Computed values

formula & space group & theory & Fermi-level density of states [per eV per atom] \\
\hline
hexagonal Zr₃Ni₂Zn₃ & No. 189 & DFT (r2SCAN) & 0.84 \\
hexagonal Y₃Mg₃AuAl₂ & No. 189 & DFT (r2SCAN) & 0.41 \\
AcSbS & P4/nmm & r²SCAN+rVV10 & 0.086 \\
hexagonal Y₃Pd₂AuIn₃ & No. 189 & DFT (r2SCAN) & 0.57 \\
orthorhombic ordered MgGa₂.₅Al₀.₅ & No. 55 & DFT (r2SCAN) & 0.33 \\
trigonal CaYPd₂P₂ & No. 164 & DFT (r2SCAN) & 0.20 \\
orthorhombic MnRuAs₂ & No. 31 & DFT (r2SCAN) & 0.46 \\
monoclinic Ca₂Zn₂Ge & No. 12 & DFT (r2SCAN) & 0.29 \\
Mn5B2As & I4/mcm & DFT (r2SCAN) & 0.61 \\
Ni6GaAs & P4/mmm & DFT (r2SCAN) & 0.55 \\
hexagonal Hf₆RuIn₂ & No. 189 & DFT (r2SCAN) & 1.00 \\
triclinic Ba₁₃Nb₁₄O₄₂ & No. 2 & DFT (r2SCAN) & 0.24 \\